First-principles data

diamond cubic Si, B substitutional complexed with a Pt substitutional, charge state -1, Cs symmetry
functional: HSE06 at r²SCAN's lattice
shortest B–Si bond length at the defect (64-site supercell, single k-point): 2.000 Å